Simulation summary

Q: What does GGA-PBEsol give for Cr₂Nb₂CN (P4mm, #99)?
A: The density of states within about 0.2 eV of the Fermi level is 0.430 states/eV per atom, the shear modulus (Hill average) is 170.1 GPa, the Young's modulus (Hill average) is 428.9 GPa, the elastic constant C11 is 541.5 GPa, the elastic constant C12 is 228.3 GPa and the elastic constant C13 is 157.9 GPa.

Q: What does GGA-PBEsol give for a face-centered cubic Cu(110) slab (19.3 Å thin film)?
A: The density of states within about 0.2 eV of the Fermi level is 0.326 states/eV per atom.

Task: estimate the GGA-PBEsol result for a MnP-type WP(100) slab (11.4 Å thin film).
Answer: density of states within about 0.2 eV of the Fermi level 0.463 states/eV per atom

Task: estimate the r²SCAN result for the titanium nickel germanide TiNiGe₂ (Pmn2₁, #31).
Answer: density of states within about 0.2 eV of the Fermi level 0.443 states/eV per atom

Q: What does GGA-PBEsol give for rock-salt TiN (Fm-3m, #225)?
A: The density of states within about 0.2 eV of the Fermi level is 0.424 states/eV per atom and the mean Fermi velocity is 7.021 10⁵ m/s.

Task: estimate the PBE+D3(BJ) result for a freestanding sheet of TaSTe (R3m, #160) (3-layer).
Answer: density of states within about 0.2 eV of the Fermi level 0.984 states/eV per atom

Task: estimate the r2SCAN+D3(BJ) result for the (100) surface of MgAlB4 (Immm) (9.1 Å film).
Answer: density of states within about 0.2 eV of the Fermi level 0.162 states/eV per atom

Task: estimate the GGA-PBE result for the (0001) surface plane of niobium telluride Nb₃Te₄ (P6₃/m, #176) (7.3 Å thin film).
Answer: density of states within about 0.2 eV of the Fermi level 0.721 states/eV per atom

Task: estimate the GGA-PBE result for the (10-10) surface plane of molybdenum carbide MoC (P6₃/mmc, #194) (7.5 Å thin film).
Answer: density of states within about 0.2 eV of the Fermi level 0.397 states/eV per atom

Q: What does optB88-vdW give for the tantalum palladium selenide Ta₂PdSe₆ (C2/m, #12)?
A: The density of states within about 0.2 eV of the Fermi level is 0.144 states/eV per atom.

Task: estimate the RPBE result for the (10-10) surface plane of hafnium tantalum oxide HfTa₂O₆ (P-3m1, #164) (9.4 Å thin film).
Answer: density of states within about 0.2 eV of the Fermi level 0.402 states/eV per atom

Q: What does GGA-PBEsol give for a L10 NiFe(110) slab (5.2 Å thin film)?
A: The density of states within about 0.2 eV of the Fermi level is 0.990 states/eV per atom, the spin polarisation near the Fermi level is -65.02 % and the largest spin moment on one atom is 2.942 μB.

Q: What does LDA give for the (100) surface plane of Ru-Ir compound RuIr (C2/m, #12) (17.5 Å thin film)?
A: The density of states within about 0.2 eV of the Fermi level is 1.056 states/eV per atom.

Q: What does GGA-PBEsol give for an orthorhombic NiGe(010) slab (Pnma, #62) (3.5 Å thin film)?
A: The density of states within about 0.2 eV of the Fermi level is 0.688 states/eV per atom.

Q: What does LDA give for the (001) surface plane of hafnium titanium silicide HfTiSi₄ (C2/m, #12) (6.4 Å thin film)?
A: The density of states within about 0.2 eV of the Fermi level is 0.405 states/eV per atom.

Task: estimate the GGA-PBEsol result for a TaSi₃C₂Ge₂(11-20) slab (P3m1, #156) (5.1 Å thin film) (remark: doubtful).
Answer: density of states within about 0.2 eV of the Fermi level 0.295 states/eV per atom

Q: What does rev-vdW-DF2 give for the (11-20) surface plane of zirconium molybdenum nitride ZrMoN₂ (P-6m2, #187) (9.0 Å thin film)?
A: The density of states within about 0.2 eV of the Fermi level is 0.674 states/eV per atom.

Task: estimate the revPBE result for the (110) surface of NiSi2 (Fm-3m) (5.8 Å film).
Answer: density of states within about 0.2 eV of the Fermi level 0.510 states/eV per atom

Q: What does GGA-PBE give for the (110) surface plane of zirconium titanium nitride Zr₂TiN₃ (I4/mmm, #139) (4.5 Å thin film)?
A: The density of states within about 0.2 eV of the Fermi level is 0.513 states/eV per atom.

Task: estimate the LDA result for the (100) surface of Ni2Al5 (C2/m) (13.3 Å film).
Answer: density of states within about 0.2 eV of the Fermi level 0.395 states/eV per atom

Task: estimate the GGA-PBE result for the (001) surface of orthorhombic TiNiSi (Pnma) (3.5 Å film).
Answer: density of states within about 0.2 eV of the Fermi level 1.174 states/eV per atom

Task: estimate the GGA-PBE result for a C54 TiSi₂(100) slab (7.1 Å thin film).
Answer: density of states within about 0.2 eV of the Fermi level 0.623 states/eV per atom

Q: What does GGA-PBE give for the (100) surface plane of Ni-In compound NiIn₂ (I4/mcm, #140) (9.5 Å thin film) (remark: doubtful)?
A: The density of states within about 0.2 eV of the Fermi level is 0.460 states/eV per atom.

Q: What does GGA-PBE give for a (110) surface slab of BN (thickness ≈ 8 Å, In substituted for the outermost B)?
A: The density of states within about 0.2 eV of the Fermi level is 0.259 states/eV per atom.